Simulation summary

formula & case & functional & remark & result \\
\hline
Sr+Sn co-substituted GaN in the zinc blende structure (cation site fractions: Sr 8.33%, Sn 8.33%) & zero pressure, one Ga$_{40}$Sr$_4$Sn$_4$N$_{48}$ SQS & HSE06 on r2SCAN+rVV10 geometries & this method missed its lab check & theoretical band gap (counting any defect levels) 1.94 eV \\
the 180° domain wall on (110) in polar orthorhombic (Pca21) Hf0.5Zr0.5O2 & with the tetragonal pattern kept and the polar layers shifted by half a cell, cations ordered in planes that alternate along b & r2SCAN+rVV10 & not checked against measurements & theoretical band gap (of a single domain, on the supercell's k-mesh) 4.56 eV; theoretical band gap (with the walls, on the supercell's k-mesh) 4.35 eV; valence band edge relative to a single domain's 0.14 eV; conduction band edge relative to a single domain's -0.07 eV \\